Computed values

When C in place of O near the interface of amorphous SiO$_2$ atop amorphous InGaZnO$_4$ in model 2 (2.0 Å into the a-InGaZnO$_4$ from interface 1) is calculated with HSE (remark: one site in one model; a metastable level; the glass itself may hold the carrier; a nearby site is lower; a lower state of another sort isn't counted; includes a wider rearrangement of the stack; this method missed its lab check), the thermodynamic transition level ε(+2/+1) relative to the valence band maximum of amorphous InGaZnO$_4$ is 2.28 eV.